Simulation summary

Within r2SCAN+rVV10, an ErAs(100) [Fm-3m]/InGaO₃(11-20) [P6₃/mmc] stack (remark: this method failed a lab check: work of separation) is found to have a work of separation (WoS) of 2.43 J/m^2.
P63/mmc MoTe2(0001) on Fm-3m CaF2(111) was studied in r2SCAN+rVV10 with HSE06 band edges, where its valence band lineup (MoTe₂ measured from CaF₂) equals 4.88 eV and its conduction band lineup (MoTe₂ measured from CaF₂) equals -3.40 eV.
Within r2SCAN+rVV10, a ScS(100) [Fm-3m]/Al(110) [Fm-3m] stack, coincidence cell 3 is found to have a work of separation (WoS) of 1.03 J/m^2, a shortest nearest-neighbor distance across the interface of 2.63 Å and a Φ(ScS) − Φ(Al) of -1.46 eV.
K₂PtCl₆(100) [Fm-3m] deposited on RbBr(100) [Fm-3m] was studied in r2SCAN+rVV10 with HSE06 band edges, where its valence band lineup (K₂PtCl₆ measured from RbBr) equals -0.0747 eV and its conduction band lineup (K₂PtCl₆ measured from RbBr) equals -2.51 eV.
Within r2SCAN+rVV10, a Ni(100) [Fm-3m]/YN(100) [Fm-3m] stack is found to have a shortest nearest-neighbor distance across the interface of 2.04 Å and a potential step due to the interface dipole of 2.11 eV.
The (110) surface of ScCu2Al in Fm-3m was studied in DFT-r2SCAN, where its surface formation energy equals 1.60 J/m^2.
P3121 Te(10-10) on Amm2 BaTiO3(100) was studied in r2SCAN+rVV10 with HSE06 band edges, where its valence band lineup (Te measured from BaTiO₃) equals 1.34 eV and its conduction band lineup (Te measured from BaTiO₃) equals -1.77 eV.
I4/mmm Ba2ZrS4(001) on Pca21 HfO2(100) was studied in r2SCAN+rVV10, where its work of separation (WoS) equals 1.02 J/m^2, its shortest nearest-neighbor distance across the interface equals 2.63 Å and its potential step due to the interface dipole equals -1.60 eV.